Simulation summary

We ran r2SCAN+rVV10 on a (101) slab of Cs3TaP8 in I4/mcm (remark: about 1.0 eV less on a face of like energy) and found that its semilocal ionisation energy is 4.54 eV and its semilocal electron affinity is 3.08 eV. We ran r2SCAN+rVV10 on the WTa$_{2}$Ti$_{3}$O$_{14}$(001) surface in No. 11 and found that its semilocal ionisation energy is 8.81 eV and its semilocal electron affinity is 7.39 eV. When the In$_{2}$O$_{3}$(0001) surface in No. 147 is calculated with r2SCAN+rVV10, the semilocal ionisation energy is 8.15 eV and the semilocal electron affinity is 6.75 eV. When In2O3 (Ia-3) is measured, the ionisation energy is 8.15 eV and the electron affinity is 4.5 eV. When the Sr$_{2}$CN$_{2}$F$_{2}$(0001) surface in No. 164 is calculated with r2SCAN+rVV10, the semilocal ionisation energy is 5.33 eV and the semilocal electron affinity is 1.30 eV. We ran r2SCAN+rVV10 on the ullmannite-type IrSbS(100) surface (against: water) and found that its semilocal ionisation energy is 5.65 eV and its semilocal electron affinity is 3.94 eV. We ran r2SCAN on the aragonite-type NdBO$_{3}$(010) surface (against: SiC) (remark: about 1.6 eV less on a face of like energy; 4f levels left out) and found that its semilocal ionisation energy is 7.30 eV, its semilocal electron affinity is 2.05 eV, its barrier for holes from cubic SiC without a hybrid is 1.11 eV and its limiting barrier from cubic SiC without a hybrid is 1.11 eV. We ran r2SCAN+rVV10 on the GaAsO$_{4}$(112) surface in No. 63 and found that its semilocal ionisation energy is 8.02 eV and its semilocal electron affinity is 5.25 eV. When the (102) surface of MgAl2Te4 in I-4 (atoms: as cut) is calculated with r2SCAN+rVV10, the semilocal ionisation energy is 5.47 eV and the semilocal electron affinity is 2.90 eV. We ran r2SCAN on the HfMgLa$_{2}$O$_{6}$(010) surface in No. 14 (against: GaAs) (remark: about 1.1 eV less on a face of like energy) and found that its semilocal ionisation energy is 6.29 eV and its semilocal electron affinity is 1.31 eV. We ran r2SCAN+rVV10 on the (10-10) surface of GeSi11C12 in P31m (against: water) and found that its semilocal ionisation energy is 5.90 eV and its semilocal electron affinity is 3.32 eV. When the Sn$_{3}$GaI$_{5}$BrCl$_{3}$(0001) surface in No. 147 is calculated with r2SCAN+rVV10, the semilocal ionisation energy is 7.21 eV and the semilocal electron affinity is 4.99 eV. We ran r2SCAN on the (010) surface of La2MgZrO6 in P21/c (against: GaAs) and found that its semilocal ionisation energy is 6.30 eV and its semilocal electron affinity is 1.51 eV.